HSE06 on r²SCAN+rVV10 geometries run on Hf0.5Zr0.5O2:Y (6.25 cat%) in the monoclinic P21/c phase with compensating V_O on 1.56% of sites, polar-phase (111) in-plane lattice, ε_∥ = +3%, this phase in its lowest-energy epitaxial orientation, single quasirandom Hf15Zr15Y2O63 supercell (remark: not checked against measurements) finished: theoretical band gap (counting any defect levels) = 5.3 eV
HSE06 on r²SCAN+rVV10 geometries run on polar Pca2₁ ZrO2 with cation-site fractions of 3.12% Lu and 3.12% Nb, zero stress, single Zr30LuNbO64 SQS, homogeneous polarization switching via Pbcm, O ions crossing the cation planes finished: theoretical band gap (at the transition state) = 4.8 eV
HSE06 run on wurtzite AlN co-doped with Zn (8.33% of cation sites) and Sn (8.33% of cation sites), 0 GPa, Al40Zn4Sn4N48 quasirandom supercell, single configuration (remark: this method missed its lab check) finished: theoretical band gap (counting any defect levels) = 3.6 eV
HSE06 on r²SCAN+rVV10 geometries run on antipolar orthorhombic (Pbca) Hf0.5Zr0.5O2 with Sc on 12.5% of the cation sites and Ta on 12.5% of the cation sites, stress-free, one quasi-random Hf12Zr12Sc4Ta4O64 cell (remark: not checked against measurements) finished: theoretical band gap (counting any defect levels) = 5.2 eV
HSE06 on r²SCAN+rVV10 geometries run on wurtzite-structure Al0.67Sc0.33N with 8.33% of its cation sites occupied by In, 0 GPa, Al28Sc16In4N48 quasirandom supercell, single configuration (remark: this method missed its lab check) finished: theoretical band gap (counting any defect levels) = 4.3 eV
HSE06 on r²SCAN+rVV10 geometries run on wurtzite-structure AlN with 16.7% of its cation sites occupied by Sc, (0001) epitaxial film, -3% biaxial strain, alloy modeled by one Al40Sc8N48 SQS (remark: this method missed its lab check) finished: theoretical band gap (counting any defect levels) = 5.4 eV
GGA-PBEsol run on Hf-doped layered hexagonal Al0.75Sc0.25N with charge-compensating cation vacancies (Hf on 12.5%, vacancies on 4.17% of cation sites), layers held flat, 0 GPa, Al28Sc12Hf6N48 quasirandom supercell, single configuration (remark: the same calculation in HSE06 missed its lab check) finished: theoretical band gap (counting any defect levels) = 1.7 eV
HSE06 on r²SCAN+rVV10 geometries run on rutile TiO2 with 1 Zr for Ti in 8 formula units, (110) film clamped to the lattice of SnO2, space group Cm (remark: not checked against measurements; functionals give different space groups; for one orientation of the dopants) finished: theoretical band gap = 3.8 eV
r²SCAN run on Y,Ge-codoped polar orthorhombic (Pca2_1) ZrO2 with Y on 12.5% and Ge on 6.25% of the cation sites and compensating vacancies on 3.12% of the O sites, 0 GPa, Zr26Y4Ge2O62 quasirandom supercell, single configuration (remark: not checked against measurements; the polar phase is strongly distorted) finished: theoretical band gap (counting any defect levels) = 4.2 eV
HSE06 on r²SCAN+rVV10 geometries run on ZrO2:Ge (Pca2₁, Ge on 6.25% of cation sites), (001) epitaxial film, +2% biaxial strain, alloy modeled by one Zr30Ge2O64 SQS (remark: not checked against measurements) finished: theoretical band gap (counting any defect levels) = 5.5 eV
HSE06 on r²SCAN+rVV10 geometries run on tetragonal (P42/nmc) HfO2 co-doped with 3.12 at.% Al and 3.12 at.% Nb (cation basis), 0 GPa, Hf30AlNbO64 quasirandom supercell, single configuration (remark: not checked against measurements) finished: theoretical band gap (counting any defect levels) = 4.9 eV
HSE06 on r²SCAN+rVV10 geometries run on polar orthorhombic Hf0.5Zr0.5O2 (Pca2₁) with N on 6.25% of anion sites, charge-compensated by vacancies on 3.12% of O sites, no applied stress, Hf16Zr16O58N4 quasirandom supercell (one configuration), homogeneous reversal via polar-spacer layer interchange finished: theoretical band gap (at the transition state) = 4.3 eV
LDA run on P21/c Hf0.5Zr0.5O2 with 6.25% of the cations replaced by Ce, polar-phase (001) in-plane lattice, ε_∥ = +1%, this phase in its lowest-energy epitaxial orientation, single quasirandom Hf15Zr15Ce2O64 supercell (remark: not checked against measurements) finished: theoretical band gap (counting any defect levels) = 2.3 eV
r²SCAN run on monoclinic (P21/c) Hf0.5Zr0.5O2 with Ca on 3.12% of the cation sites, compensating vacancies on 1.56% of the O sites and uncompensated vacancies on 1.56% of the O sites, stress-free, one quasi-random Zr16Hf15CaO62 cell (remark: not checked against measurements) finished: theoretical band gap (counting any defect levels) = 1.9 eV
r²SCAN+rVV10 run on monoclinic (P21/c) HfO2 with Mo on 12.5% of the cation sites and compensating vacancies on 6.25% of the cation sites, stress-free, one quasi-random Hf26Mo4O64 cell (remark: not checked against measurements) finished: theoretical band gap (counting any defect levels) = 1.9 eV
HSE06 run on polar orthorhombic ZrO2 (space group Pca2_1) with 3.12% of the cations replaced by Ta and 1.56% of the anions replaced by N, 0 GPa, Zr31TaO63N quasirandom supercell, single configuration (remark: not checked against measurements) finished: theoretical band gap (counting any defect levels) = 5.0 eV
HSE06 on r²SCAN+rVV10 geometries run on polar Pca2₁ phase of Hf0.5Zr0.5O2 with 3.12 cat.% Ca and compensating vacancies on 1.56% of O sites, film orientation (111), biaxial strain -3%, one Zr16Hf15CaO63 SQS, switching path: uniform, via Pbcm, oxygen through the cation planes finished: theoretical band gap (at the transition state) = 4.9 eV
r²SCAN run on Hf0.5Zr0.5O2:Al (6.25 cat%) in the monoclinic P21/c phase with compensating V_O on 1.56% of sites, polar-phase (001) in-plane lattice, ε_∥ = +2%, this phase in its lowest-energy epitaxial orientation, single quasirandom Hf15Zr15Al2O63 supercell (remark: not checked against measurements) finished: theoretical band gap (counting any defect levels) = 4.3 eV
HSE06 on r²SCAN+rVV10 geometries run on a 4-layer stack of MoSe2 in AbA BcB CbC BaB stacking, sites lettered from the bottom, anions in capitals (remark: not checked against measurements) finished: theoretical band gap = 1.5 eV
r²SCAN run on Sr-doped antipolar orthorhombic Pbca HfO2 with 3.12% Sr on the cation sites and 1.56% charge-compensating O vacancies on the O sites, polar-phase (111) in-plane lattice, ε_∥ = -2%, this phase in its lowest-energy epitaxial orientation, single quasirandom Hf31SrO63 supercell (remark: not checked against measurements) finished: theoretical band gap (counting any defect levels) = 4.7 eV
GGA-PBEsol run on rocksalt-structured Al0.75Sc0.25N with substitutional In at a cation fraction of 16.7%, 0 GPa, Al28Sc12In8N48 quasirandom supercell, single configuration (remark: the same calculation in HSE06 missed its lab check) finished: theoretical band gap (counting any defect levels) = 1.9 eV
GGA-PBEsol run on P21/c ZrO2 with 12.5% of the cations replaced by Ce, polar-phase (001) in-plane lattice, ε_∥ = -2%, this phase in its lowest-energy epitaxial orientation, single quasirandom Zr28Ce4O64 supercell (remark: not checked against measurements; the monoclinic phase is strongly distorted) finished: theoretical band gap (counting any defect levels) = 2.3 eV
HSE06 run on cation–anion co-doped tetragonal ZrO2 (P42/nmc) with Ga on 6.25% of cation sites and F on 3.12% of anion sites, 0 GPa, Zr30Ga2O62F2 quasirandom supercell, single configuration (remark: not checked against measurements; the tetragonal cell is distorted, and is tetragonal only on average) finished: theoretical band gap (counting any defect levels) = 5.8 eV
GGA-PBEsol run on 6.25 cat.% Y + 6.25 cat.% Ga co-doped tetragonal ZrO2 (P42/nmc) with compensating O vacancies on 3.12% of O sites, 0 GPa, Zr28Y2Ga2O62 quasirandom supercell, single configuration (remark: not checked against measurements) finished: theoretical band gap (counting any defect levels) = 3.9 eV
HSE06 on r²SCAN+rVV10 geometries run on wurtzite-structure GaN with 8.33% of its cation sites occupied by Sc, (0001) epitaxial film, +1% biaxial strain, alloy modeled by one Ga44Sc4N48 SQS (remark: this method missed its lab check) finished: theoretical band gap (counting any defect levels) = 3.3 eV
r²SCAN+rVV10 run on t-phase HfO2 (P42/nmc) with 3.12% Ba (cation-site basis) and 1.56% compensating O vacancies (O-site basis), polar-phase (111) in-plane lattice, ε_∥ = -3%, this phase in its lowest-energy epitaxial orientation, single quasirandom Hf31BaO63 supercell (remark: not checked against measurements; the tetragonal cell is distorted, and is tetragonal only on average) finished: theoretical band gap (counting any defect levels) = 4.6 eV
HSE06 on r²SCAN+rVV10 geometries run on Gd,Ti-codoped polar orthorhombic (Pca2_1) HfO2 with Gd on 12.5% and Ti on 6.25% of the cation sites and compensating vacancies on 3.12% of the O sites, no applied stress, Hf26Gd4Ti2O62 quasirandom supercell (one configuration), homogeneous reversal via polar-spacer layer interchange (remark: the polar phase is strongly distorted; 4f levels left out) finished: theoretical band gap (at the transition state) = 4.6 eV
HSE06 run on monoclinic Hf0.5Zr0.5O2 (P21/c) containing W substituents at 12.5% of cation sites, with charge neutrality kept by cation vacancies at 6.25% of cation sites, 0 GPa, Zr14Hf12W4O64 quasirandom supercell, single configuration (remark: not checked against measurements) finished: theoretical band gap (counting any defect levels) = 4.3 eV
r²SCAN+rVV10 run on 180° domain wall of (010) orientation in Hf0.5Zr0.5O2 in its polar orthorhombic Pca2_1 structure, with the tetragonal pattern kept and the polar layers shifted by half a cell, cations ordered in planes that alternate along b (remark: not checked against measurements) finished: theoretical band gap (of a single domain, on the supercell's k-mesh) = 4.6 eV, theoretical band gap (with the walls, on the supercell's k-mesh) = 4.3 eV, valence band edge relative to a single domain's = 0.19 eV, conduction band edge relative to a single domain's = -0.03 eV
HSE06 on r²SCAN+rVV10 geometries run on polar Pca2₁ phase of HfO2 with 6.25 cat.% In and compensating vacancies on 1.56% of O sites, 0 GPa, Hf30In2O63 quasirandom supercell, single configuration (remark: not checked against measurements) finished: theoretical band gap (counting any defect levels) = 5.1 eV
HSE06 run on tetragonal (P42/nmc) HfO2 co-doped with 3.12 at.% Lu and 3.12 at.% Ta (cation basis), 0 GPa, Hf30LuTaO64 quasirandom supercell, single configuration (remark: not checked against measurements; the tetragonal cell is distorted, and is tetragonal only on average) finished: theoretical band gap (counting any defect levels) = 5.6 eV
GGA-PBEsol run on tetragonal (P42/nmc) ZrO2 with Gd on 6.25% of the cation sites and compensating vacancies on 1.56% of the O sites, clamped to the polar phase's (001) plane at 0% biaxial strain, in its own lowest orientation, one quasi-random Zr30Gd2O63 cell (remark: not checked against measurements; 4f levels left out) finished: theoretical band gap (counting any defect levels) = 4.0 eV